When Mg₅STe₄ (Imm2) is calculated with TASK, the calculated band gap is 3.92 eV.
When a (10-10)-oriented surface of CoMoP₂ (P6₃/mmc) (t_film = 14.2 Å) is calculated with PBEsol, the calculated band gap is 0.00 eV.
When a (10-10)-oriented surface of IrGa₂ (P-62m) (t_film = 6.1 Å) is calculated with HISS, the calculated band gap is 0.00 eV.
When a slab model of the (100) surface of BaMnN₃ (approximately 8 Å thick, indexed in the ordered unit cell, with Re on the outermost Mn sites) is calculated with HISS, the calculated band gap is 0.00 eV.